DFT results

A nanosheet of WTe2 (tungsten ditelluride) [Pmn2_1, orthorhombic] (2L) was studied in PBE+D3(BJ), where its N(E) within ~0.2 eV of EF equals 0.188 states/eV per atom. MnFe(110) surface [Pm-3m, cubic] (5.9 Å slab) was studied in rSCAN, where its N(E) within ~0.2 eV of EF equals 1.032 states/eV per atom, its spin polarisation of the electronic states near the Fermi level equals 0.76 % and its maximum local spin moment equals 3.073 Bohr magnetons.